[r²SCAN] Ba-Au-Ni-Sn compound BaAuNiSn2 [P4/nmm, no. 129], (100) slab, film thickness 9.4 Å (remark: doubtful): electronic density of states near the Fermi level (within about 0.2 eV) = 0.709 states/eV per atom
[PBEsol] (111)-oriented L1₂-ordered Pd3Ag surface, film thickness 9.0 Å: electronic density of states near the Fermi level (within about 0.2 eV) = 1.234 states/eV per atom
[r²SCAN+D4] SrLa2 [P-3m1], (10-11) surface, 18.6 Å film: electronic density of states near the Fermi level (within about 0.2 eV) = 1.491 states/eV per atom
[PBEsol] Zr2CrZn [P4/mmm], (110) surface, 11.5 Å film: electronic density of states near the Fermi level (within about 0.2 eV) = 1.076 states/eV per atom, spin polarisation near the Fermi level = -15.17 %, largest local spin magnetic moment μ_spin = 2.061 μ_B
[r²SCAN+SOC] Ba-Pd-Sn compound Ba2PdSn6 [P-3m1, no. 164], (10-10) slab, film thickness 17.8 Å: electronic density of states near the Fermi level (within about 0.2 eV) = 0.329 states/eV per atom
[LDA] niobium nickel arsenide NbNiAs, (100)-oriented film, about 9 Å thick, with phosphorus in place of the outermost arsenic: electronic density of states near the Fermi level (within about 0.2 eV) = 0.580 states/eV per atom
[HSE12s] Ti-Pt-Al compound TiPt2Al, (110)-oriented film, about 8 Å thick, with gallium in place of the outermost aluminum: electronic density of states near the Fermi level (within about 0.2 eV) = 0.437 states/eV per atom, spin polarisation near the Fermi level = -3.13 %, largest local spin magnetic moment μ_spin = 1.222 μ_B
[PBEsol] barium iridium arsenide BaIr2As2 [I4/mmm, no. 139]: electronic density of states near the Fermi level (within about 0.2 eV) = 0.546 states/eV per atom